First-principles data

cubic C (No. 227), Al–N complex (Al_C–N_C), most stable geometry for each charge state; r2SCAN meta-GGA; V_rel (q = -1, EF = VBM) 11.5 Å^3; trace of the relaxation volume tensor for q = -1, EF at the CBM 10.7 Å^3; lowest (most negative or least positive) strain derivative of the formation energy among defect orientations, (001) biaxial tension, charge state -1, Fermi level at the valence band maximum -638 meV/%; (dE_f/dε_∥)_max over orientations, (001) biaxial strain, tension positive, q = -1, EF = E_VBM -464 meV/%; strain sensitivity of the defect formation energy under [110] uniaxial tensile stress, signed minimum over orientations (q = -1, Fermi level at VBM) -394 meV/%; maximum strain derivative of the defect formation energy over orientations, uniaxial tension along [110], charge state -1, Fermi level at the VBM -215 meV/%
alpha-quartz SiO2 (P3221), C on O's site next to interstitial K, in its lowest form at each charge; DD-r2SCAN (remark: not checked against measurements); Ω_rel at q = 0 29.9 Å^3
alpha-GaN, Cd–Mg complex (Cd_Ga–Mg_Ga), most stable geometry for each charge state; HSE06 hybrid DFT (remark: not checked against measurements); Ω_rel at q = 0 11.9 Å^3; slope of the defect formation energy versus biaxial strain in the (001) plane (tensile positive) for charge state 0 -263 meV/%; strain derivative of the defect formation energy for uniaxial stress along [100] (tensile strain positive), charge state 0, minimum over defect orientations -124 meV/%; strain derivative of the defect formation energy for uniaxial stress along [100] (tensile strain positive), charge state 0, maximum over defect orientations -72 meV/%
zinc-blende GaAs (F-43m), Si on Ga's site next to a vacancy of Ga, in its lowest form at each charge; DD-r2SCAN; V_rel (q = -2, EF = VBM) -17.6 Å^3; trace of the relaxation volume tensor for q = -2, EF at the CBM -54.1 Å^3; lowest (most negative or least positive) strain derivative of the formation energy among defect orientations, (001) biaxial tension, charge state -2, Fermi level at the valence band maximum 82 meV/%; (dE_f/dε_∥)_max over orientations, (001) biaxial strain, tension positive, q = -2, EF = E_VBM 100 meV/%; strain sensitivity of the defect formation energy under [110] uniaxial tensile stress, signed minimum over orientations (q = -2, Fermi level at VBM) 35 meV/%; maximum strain derivative of the defect formation energy over orientations, uniaxial tension along [110], charge state -2, Fermi level at the VBM 50 meV/%
wurtzite ZnO (No. 186), Hg replacing Zn, most stable geometry for each charge state; HSE06 hybrid DFT (remark: not checked against measurements); Ω_rel at q = 0 9.3 Å^3; slope of the defect formation energy versus biaxial strain in the (001) plane (tensile positive) for charge state 0 -87 meV/%; ∂E_form/∂ε for [100] uniaxial loading with free lateral relaxation, tensile strain positive, charge 0 -25 meV/%
orthorhombic HfO2 (No. 29), F–Mg complex (F_O–Mg_Hf), most stable geometry for each charge state; DD-r2SCAN (remark: not checked against measurements); V_rel (q = -1, EF = VBM) 0.8 Å^3; trace of the relaxation volume tensor for q = -1, EF at the CBM -1.1 Å^3; strain derivative of the defect formation energy, dE_f/dε, for biaxial tension in the (001) plane, q = -1, EF at the VBM 18 meV/%; slope of defect formation energy vs. tensile strain, uniaxial stress along [100], charge -1, Fermi level at the valence band edge 20 meV/%
α-Al2O3 (No. 167), F–Zn complex (F_O–Zn_Al), most stable geometry for each charge state; r2SCAN meta-GGA (remark: not checked against measurements); V_rel (q = -2, EF = VBM) 11.9 Å^3; trace of the relaxation volume tensor for q = -2, EF at the CBM -4.0 Å^3; strain derivative of the defect formation energy, dE_f/dε, for biaxial tension in the (001) plane, q = -2, EF at the VBM -493 meV/%; strain sensitivity of the defect formation energy under [100] uniaxial tensile stress, signed minimum over orientations (q = -2, Fermi level at VBM) -218 meV/%; maximum strain derivative of the defect formation energy over orientations, uniaxial tension along [100], charge state -2, Fermi level at the VBM -149 meV/%
4H-SiC, Mg–Ti complex (Mg_Si–Ti_Si), most stable geometry for each charge state; r2SCAN meta-GGA (remark: not checked against measurements); V_rel (q = -1, EF = VBM) 12.9 Å^3; trace of the relaxation volume tensor for q = -1, EF at the CBM 12.5 Å^3; strain derivative of the defect formation energy, dE_f/dε, for biaxial tension in the (001) plane, q = -1, EF at the VBM -292 meV/%; strain sensitivity of the defect formation energy under [100] uniaxial tensile stress, signed minimum over orientations (q = -1, Fermi level at VBM) -160 meV/%; maximum strain derivative of the defect formation energy over orientations, uniaxial tension along [100], charge state -1, Fermi level at the VBM -94 meV/%
2H-AlN, S–Zr complex (S_N–Zr_Al), most stable geometry for each charge state; r2SCAN meta-GGA (remark: not checked against measurements); V_rel (q = +1, EF = VBM) 21.8 Å^3; trace of the relaxation volume tensor for q = +1, EF at the CBM 28.6 Å^3; strain derivative of the defect formation energy, dE_f/dε, for biaxial tension in the (001) plane, q = +1, EF at the VBM -409 meV/%; strain sensitivity of the defect formation energy under [100] uniaxial tensile stress, signed minimum over orientations (q = +1, Fermi level at VBM) -166 meV/%; maximum strain derivative of the defect formation energy over orientations, uniaxial tension along [100], charge state +1, Fermi level at the VBM -136 meV/%
cubic Y2O3, Co replacing Y, most stable geometry for each charge state; HSE06 hybrid DFT (remark: not checked against measurements); V_rel (q = -2, EF = VBM) 4.2 Å^3; trace of the relaxation volume tensor for q = -2, EF at the CBM -5.1 Å^3
monoclinic ZrO2, Sc–Si complex (Sc_Zr–Si_Zr), most stable geometry for each charge state; DD-r2SCAN (remark: not checked against measurements); V_rel (q = -1, EF = VBM) 3.4 Å^3; trace of the relaxation volume tensor for q = -1, EF at the CBM 3.1 Å^3; strain derivative of the defect formation energy, dE_f/dε, for biaxial tension in the (001) plane, q = -1, EF at the VBM 137 meV/%; slope of defect formation energy vs. tensile strain, uniaxial stress along [100], charge -1, Fermi level at the valence band edge -23 meV/%